DFT results

Compound & Space group & Method & Atomization energy per atom [eV per atom] & observed \\
\hline
CsCl-type BaO & - & AFQMC & 4.823 & BaO (Fm-3m): cohesive energy = 5.09 eV per atom \\
RbHSe & P21/m & AFQMC & 2.764 & - \\
RbBr & #160 & AFQMC & 3.070 & RbBr (Fm-3m): cohesive energy = 3.05 eV per atom \\
RbBrF & I4/mmm & AFQMC & 2.985 & - \\
Sr2SI2 & #166 & AFQMC & 3.969 & - \\
ordered Sn0.2Si0.8C & #156 & AFQMC & 6.045 & - \\
CO2 & #60 & AFQMC & 5.700 & - \\
SrSO & #44 & AFQMC & 4.378 & - \\
COS & R3m & AFQMC & 4.953 & - \\
BaP & #187 & AFQMC & 3.817 & - \\
BaSiF6 & Fm-3m & AFQMC & 5.224 & - \\
ordered Sn0.5Si2.5N4 & #216 & AFQMC & 5.584 & - \\